Within r2SCAN meta-GGA, Ti4AlSiN2 [P-6m2] is found to have a bulk modulus of 178 GPa.
ordered PdI1.5Br0.5 [P-1, #2] was studied in r2SCAN meta-GGA, where its bulk modulus equals 10 GPa.